First-principles data

Q: What does LAK + Landauer transport give for Cl on the Si site at the (110) twin boundary in MnP-type NiSi (segregant areal density 2.94 nm^-2) (remark: the same calculation in r2SCAN missed its lab check on pure metals' clean boundaries)?
A: The increase in resistance-area product over the clean boundary is 0.84 fΩ m², the ASR (area-specific resistance) is 2.02 fΩ m², the mean probability of electron backscattering at the interface is 54.8 % and the Landauer–Büttiker conductance per unit area is 0.2712 ×10¹⁵ S/m².